HgZn4Se3Te2 [R3m] was studied in DFT-r2SCAN, where its density equals 6.044 g/cm^3, its average nearest-neighbor distance equals 2.522 Å, its a-axis lattice constant equals 4.187 Å, its c-axis length equals 51.79 Å and its average Hg-site bond length (4 nearest neighbors) equals 2.768 Å.
ordered Cd0.375Zn0.625O [P3m1] was studied in r2SCAN+rVV10, where its mean atomic volume equals 13.2 Å³ per atom.
CuHg2GaS4 [I-42m] was studied in PET-OMat-S (machine-learned potential), where its C44 equals 32.20 GPa, its highest phonon frequency at q = 0 for the cell used in the calculation equals 299.2 cm^-1, its Hill-averaged Poisson ratio equals 0.324, its longitudinal wave speed cL in a polycrystal equals 3.857 km/s, its aggregate shear-wave velocity VS equals 1.968 km/s and its θD^el equals 231.6 K.
Within r2SCAN+D3(BJ), CdCuSi [F-43m] is found to have an E_f of 0.27 eV/atom.
Within DFT-PBEsol, CaMg2Ga2N4 [Cm] is found to have a lowest optical phonon frequency at Γ (imaginary shown as negative) of 110.7 cm^-1, an average high-frequency dielectric constant of 6.059 and a static refractive index n(0) averaged over directions of 2.462.
B4P3Sb [Amm2] (uniaxial strain ε = -0.75% along [001]) was studied in GFN1-xTB (tight binding), where its mean atomic volume equals 13.1 Å³ per atom.
wurtzite GaP (-2.25% biaxial strain parallel to (11-20)) was studied in DFT-r2SCAN, where its total energy per atom referenced to zero strain equals 13.17 meV per atom and its average in-plane normal stress (+ tensile, − compressive) equals -4.601 GPa.
Within r2SCAN+D4+SOC, Fr2CsK3Cl6 [C2/m] (remark: doubtful: it includes the strain energy of another functional's geometry) is found to have an E_f of -2.23 eV/atom.
Within HISS, V4ReMo3 [Fmmm] is found to have a mean atomic volume of 14.0 Å³ per atom.
Within HSE06+D3(BJ), AgAuCl4 [C2/c] (+2% biaxial strain in the (001) plane) (remark: without LO-TO splitting) is found to have a top zone-centre optical mode of 364 cm^-1.
Within DFT-PBEsol, Cr2Pt3 [I4/mmm] is found to have a mean atomic volume of 13.5 Å³ per atom.
Within MS0, LaCu2Al [P63/mmc] is found to have a mean atomic volume of 19.6 Å³ per atom.